First-principles data

At the HSE06 on r²SCAN geometries level, an O atom (bonded to 3 Ga; 3.59 Å from the defect) at an O vacancy holding one H (charge +1; as H on metal; the missing O was bonded to 3 Ga; nearest metals Ga at 1.7 Å, Ga at 1.9 Å, Ga at 2.5 Å, Ga at 3.1 Å and Ga at 3.5 Å) in amorphous Ga2O3 (remark: such values missed their lab check; a learned potential made the glass) shows a quadrupole coupling C_Q of ¹⁷O of 6.03 MHz. According to r²SCAN with semicore states, an O atom (bonded to 1 In, 1 Ga and 1 Zn at 1.87 to 2.09 Å) in InGaZnO4 quenched into the amorphous state at 3 K ps⁻¹ (defect-free quenched configuration #5) (remark: such values missed their lab check; a learned potential made the glass) has a quadrupole coupling C_Q of ¹⁷O of 2.86 MHz. At the HSE06 on r²SCAN geometries level, an O atom (bonded to 1 In, 1 Ga and 1 Zn; 2.43 Å from the defect) at interstitial H (charge -1; as a hydroxyl; nearest metals In at 2.6 Å, In at 2.7 Å, Zn at 2.8 Å, Ga at 2.8 Å and Zn at 3.2 Å) in amorphous oxide with a metal composition of In:Ga:Zn = 2:1:1 (remark: such values missed their lab check; a learned potential made the glass; it may ionize in a larger cell; metals trap two of the electrons, and in HSE06 such forms are almost never as stable as charge +1) shows a quadrupole coupling C_Q of ¹⁷O of 5.42 MHz. At the HSE06 on r²SCAN geometries level, an O atom (bonded to 3 In and 1 Ga; 3.84 Å from the defect) at interstitial H (charge +1; as a hydroxyl; nearest metals Ga at 2.4 Å, In at 2.6 Å, In at 2.9 Å, In at 2.9 Å and In at 3.1 Å) in amorphous oxide with a metal composition of In:Ga:Zn = 3:2:1 (remark: such values missed their lab check; a learned potential made the glass; includes a lasting rearrangement of the glass) shows a quadrupole coupling C_Q of ¹⁷O of 3.64 MHz. At the HSE06 on r²SCAN geometries level, an O atom (bonded to 3 In and 1 Zn; 2.70 Å from the defect) at an O vacancy holding one H (charge +1; as H on metal; the missing O was bonded to 2 In and 2 Zn; nearest metals Zn at 1.7 Å, In at 2.5 Å, In at 2.7 Å, Zn at 2.8 Å and Ga at 3.1 Å) in amorphous oxide with a metal composition of In:Ga:Zn = 5:1:3 (remark: such values missed their lab check; a learned potential made the glass; includes a lasting rearrangement of the glass) shows a quadrupole coupling C_Q of ¹⁷O of 1.77 MHz. According to LAK on r²SCAN geometries, an O atom (bonded to 2 In, 1 Ga and 1 Zn; 3.94 Å from the defect) at interstitial H (charge +1; as a hydroxyl; nearest metals Ga at 2.3 Å, Ga at 2.5 Å, Ga at 2.6 Å, In at 2.7 Å and In at 3.5 Å) in amorphous oxide with a metal composition of In:Ga:Zn = 2:2:1 (remark: such values missed their lab check; a learned potential made the glass; includes a lasting rearrangement of the glass; the sign means little, as η is near 1) has a quadrupole coupling C_Q of ¹⁷O of 3.61 MHz. According to HSE06 on r²SCAN geometries, an O atom (bonded to 3 Ga; 3.22 Å from the defect) at interstitial H (charge -1; as H on metal; nearest metals In at 1.8 Å, Zn at 2.0 Å, In at 2.8 Å, Ga at 2.9 Å and Zn at 3.2 Å) in amorphous In-Ga-Zn oxide (In:Ga:Zn = 1:3:2) (remark: such values missed their lab check; a learned potential made the glass; usually not the lowest form at this charge) has a quadrupole coupling C_Q of ¹⁷O of 5.63 MHz. According to HSE06 on r²SCAN geometries, an O atom (bonded to 4 In; 3.23 Å from the defect) at an O vacancy (charge +2; the missing O was bonded to 2 In, 1 Ga and 1 Zn; nearest metals Zn at 2.0 Å, In at 2.3 Å, In at 2.4 Å, Ga at 2.5 Å and Ga at 2.7 Å) in amorphous oxide with a metal composition of In:Ga:Zn = 4:2:3 (remark: such values missed their lab check; a learned potential made the glass) has a quadrupole coupling C_Q of ¹⁷O of 3.70 MHz. According to HSE06 on r²SCAN geometries, an O atom (bonded to 2 In, 1 Ga and 1 Zn; 2.85 Å from the defect) at interstitial H (charge -1; as H on metal; nearest metals Zn at 1.6 Å, In at 2.2 Å, Ga at 2.2 Å, Ga at 3.3 Å and Zn at 3.6 Å) in amorphous oxide with a metal composition of In:Ga:Zn = 1:2:1 (remark: such values missed their lab check; a learned potential made the glass; usually not the lowest form at this charge; includes a lasting rearrangement of the glass; the sign means little, as η is near 1) has a quadrupole coupling C_Q of ¹⁷O of -2.61 MHz. According to r²SCAN with semicore states, an O atom (bonded to 2 In and 1 Ga at 1.94 to 2.03 Å) in amorphous InGaO_x (In/Ga = 1/1) (defect-free quenched configuration #3) (remark: such values missed their lab check; a learned potential made the glass) has a quadrupole coupling C_Q of ¹⁷O of 5.63 MHz. According to LAK on r²SCAN geometries, an O atom (bonded to 3 In; to 3 In and 1 Zn without the defect; 3.32 Å from the defect) at interstitial H (charge -1; as a hydroxyl; nearest metals Zn at 2.2 Å, Zn at 2.4 Å, In at 2.6 Å, In at 2.6 Å and In at 2.7 Å) in amorphous In-Zn oxide (In:Zn = 1:1) (remark: such values missed their lab check; a learned potential made the glass; metals trap two of the electrons, and in HSE06 such forms are almost never as stable as charge +1; includes a lasting rearrangement of the glass) has a quadrupole coupling C_Q of ¹⁷O of 4.41 MHz. At the LAK on r²SCAN geometries level, an O atom (bonded to 1 In and 3 Zn; 3.57 Å from the defect) at an O vacancy (charge 0; the missing O was bonded to 2 In and 2 Zn; nearest metals In at 1.4 Å, Zn at 2.2 Å, Zn at 2.6 Å, Zn at 2.6 Å and In at 2.7 Å) in amorphous In-Ga-Zn oxide (In:Ga:Zn = 5:1:6) (remark: such values missed their lab check; a learned potential made the glass) shows a quadrupole coupling C_Q of ¹⁷O of -2.34 MHz. At the HSE06 on r²SCAN geometries level, an O atom (bonded to 1 In and 3 Zn; 3.70 Å from the defect) at an O vacancy holding two H (charge 0; as two H on metals; the missing O was bonded to 2 In and 2 Zn; nearest metals Zn at 1.9 Å, In at 2.2 Å, Zn at 2.5 Å, In at 2.5 Å and Zn at 3.0 Å) in amorphous In-Ga-Zn oxide (In:Ga:Zn = 3:1:1) (remark: such values missed their lab check; a learned potential made the glass) shows a quadrupole coupling C_Q of ¹⁷O of 1.17 MHz.